Calculated properties

Formula & System & Theory & Remark & Smallest bond length d(Hf–O) [Å] & max. Hf-O bond distance [Å] & Length of the Hf–F bond [Å] & Length of the Hf-N bond to the adsorbed species [Å] \\
\hline
F-terminated monoclinic HfO$_{2}$(001) (7.6 bridging F/nm²) & surface Hf atom (bonded to 5 O and 2 F, and to N of the adsorbate; 1.3 Å below the adsorbate-free surface's top heavy atom) beside intact adsorbed N2H4, adsorption density 0.95 nm⁻² & r2SCAN+rVV10 & one of several forms of this termination; the surface is metastable, as it has a lower form & 1.99 & 2.37 & 2.16 & 2.46 \\